Computed values

[r²SCAN] Hg5Be2Te7 (space group R-3m): density = 8.755 g/cm3, average nearest-neighbor distance = 2.901 Å, lattice parameter a = 4.139 Å, c-axis length = 73.42 Å, avg. NN distance at the Be site (6 neighbors) = 2.785 Å